We ran ωB97X-D3(BJ) on gas-phase ligand exchange between WH2Br3 and AlH3 to form WH3Br2 and AlH2Br and found that its W-H bond length in the first product (bond formed by the reaction) is 1.68 Å, its W-H Mayer BO (bond formed, product 1) is 0.96, its Hirshfeld charge of W in the first product is 0.35 e, its Al-Br distance (new bond, second product) is 2.25 Å, its Mayer bond order between the newly bonded Al and Br atoms in the second product is 1.18 and its charge on the aluminum centre in the second product by Hirshfeld partitioning is 0.49 e.

When the product complex of the gas-phase silylation WH2Cp2 + Si2Cl6 → WH(SiCl3)Cp2 + SiHCl3 (multiplicity = 1) is calculated with ωB97X-D3(BJ), the W-H internuclear distance for the bond broken in going from reactants to products is 4.00 Å, the tungsten-hydrogen bond order from Mayer analysis for the bond that the reaction breaks is 0.00, the Si···Si separation for the bond broken by the reaction is 4.58 Å, the Mayer bond index of the scissile Si–Si bond is 0.00, the d(W–Si) for the bond formed by the reaction is 2.47 Å and the Mayer bond index of the W-Si bond that the reaction creates is 1.00.